First-principles data

ωB97M-V/C-PCM//B3LYP-D4 gives the aqueous cleavage of the Si-H bond of SiH(SiH3)2-H (a cluster model of silicon) by water (6 further explicit waters, in pure water, associative path) (remark: this method missed its lab check; the change with temperature is unreliable) a log10 of the reaction rate per bond in 1/s from the Eyring equation for pure water at 80 °C of -6.4 and a log10 of the reaction rate per bond in 1/s from the Eyring equation for pure water at 160 °C of -4.5.